DFT results

With transition-state theory on rev-vdW-DF2//r2SCAN+rVV10, we obtain for RuO4 adsorbed on a full inhibitor layer of butyltrihydroxysilane (bound by Si(nBu)(OH)3 → SiC4H11O3* + H*; 2.8 per nm²), less one molecule per cell, on methylated amorphous SiO2 (a model of SiOCH), with 2.8 Si-CH3 and 1.4 OH per nm² (1.45 nm² cell) (remark: not checked against measurements; one patch of a glass that a learned potential made; the slab may have a lower form; with estimated vibrations) a kB T² d ln k_des/dT for molecular desorption at 250 °C of 0.52 eV, a log10 of the rate coefficient for molecular desorption in s⁻¹ at 150 °C of 9.2, a log10 of the rate coefficient for molecular desorption in s⁻¹ at 250 °C of 10.4 and a log10 of the rate coefficient for molecular desorption in s⁻¹ at 350 °C of 11.2.

Calculations on MoF6 adsorbed on a full inhibitor layer of acetic acid (bound by AcOH + NH2* → C2H3O2* + NH3; 4.3 per nm²), less one molecule per cell, on amorphous Si3N4 with 4.3 NH2 and 4.3 NH per nm² (1.16 nm² cell) with transition-state theory on optB88-vdW//r2SCAN+rVV10 (remark: not checked against measurements; one patch of a glass that a learned potential made; the slab has a lower form; with estimated vibrations) yield a kB T² d ln k_des/dT for molecular desorption at 400 °C of 0.75 eV, a log10 of the rate coefficient for molecular desorption in s⁻¹ at 250 °C of 9.9, a log10 of the rate coefficient for molecular desorption in s⁻¹ at 400 °C of 11.6 and a log10 of the rate coefficient for molecular desorption in s⁻¹ at 550 °C of 12.6.

Calculations on RuO4 adsorbed on a full inhibitor layer of bis(dimethylamino)dimethylsilane (bound by SiMe2(NMe2)2 → SiC6H17N2* + ½ H2; 1.9 per nm²) on bare Ru(0001) (1.57 nm² cell) with transition-state theory on rev-vdW-DF2//r2SCAN+rVV10 (remark: not checked against measurements; the adsorbed precursor is ionized, so this holds only at about one per cell; with estimated vibrations) yield a kB T² d ln k_des/dT for molecular desorption at 250 °C of 1.19 eV, a log10 of the rate coefficient for molecular desorption in s⁻¹ at 150 °C of 1.2, a log10 of the rate coefficient for molecular desorption in s⁻¹ at 250 °C of 4.0 and a log10 of the rate coefficient for molecular desorption in s⁻¹ at 350 °C of 5.8.